Computed values

| crystal | symmetry | case | functional | remark | result |
|---|---|---|---|---|---|
| Mg₂Cd₃ZnO₆ | P2/m, #10 | - | SevenNet-0 (machine-learned potential) | - | V/N 12.3 Å³ per atom |
| Nb₂IrAl₃ | P6₃/mmc, #194 | - | rev-vdW-DF2 | - | near-Fermi-level density of states (DOS, window half-width ≈ 0.4 eV) 0.540 states/eV per atom |
| Ag₂TeCl₆ | R3̄, #148 | R3̄ site ordering, fraction of unlike pairs = 33% | HSE12s | doubtful: it includes the strain energy of another functional's geometry | relative energy vs. the R3̄ ordering with 67% heteroatomic pairs 18.44 meV atom⁻¹ |
| In₂Al₃N₃P₂ | R3m, #160 | - | SevenNet-0 (machine-learned potential) | doubtful: it relaxed to a cell whose proportions differ from the given one's by over 8%; without LO-TO splitting | highest phonon wavenumber at q = 0 (without LO–TO splitting) 665 1/cm |
| Au₇Ni₂In₂ | Immm, #71 | - | MACE-MPA-0 (machine-learned potential) | - | compression modulus 112 GPa |
| Co3Ni4 | I4/mmm | +2.4% uniaxial strain along [001], other dimensions held | PBEsol | - | average nearest-neighbor distance 2.438 Å; shortest Co–neighbor distance in the first coordination shell 2.438 Å; longest Co–X distance (X = first-shell neighbor) 2.474 Å |
| C₆H₄N₂O₄ | P2₁/c, #14 | - | HISS | doubtful | hole eff. mass (directional harmonic avg.) 3.590 mₑ |
| trigonal Ge₂Sb₂Te₅ | - | +4.5% shear, axes [11̄00] and [0001] | MS2 | doubtful: the k-mesh, or the interpolation on it, may be too coarse | near-Fermi-level density of states (DOS, window half-width ≈ 0.2 eV) 0.119 states/eV per atom |